a-InGaO (In:Ga = 2:1), random O atom, defect-free by r2SCAN with a full core hole (remark: such values missed their lab check; a learned potential made the glass) -> O K-edge XAS centroid (528–548 eV, 1 eV broadening, calibrated to the measured ZnO peak, averaged over the 12 O sites bonded to 4 In) 538.28 eV, center of gravity of the O K-edge absorption between 528 and 548 eV, averaged over the 6 sites with 1 In and 2 Ga nearest neighbors (1 eV broadening, calibrated against the experimental ZnO peak) 538.66 eV